At the PBEsol level, As$_{\mathrm{S}}$ (site 3 of 4) in a sheet of Sn$_3$GeS$_4$Se$_4$ (1 in 12) shows an E$_{vac}$ − E$_F$ of 5.93 eV.
According to N12, the IrRh$_4$(10-11) surface (R-3m) (9.3 Å film) has a density of electronic states g(E) within roughly 0.2 eV on either side of the Fermi level of 1.477 states/eV per atom.